Calculated properties

orthorhombic V5WRh2 [Amm2] by r²SCAN → atomic volume 14 Å³ per atom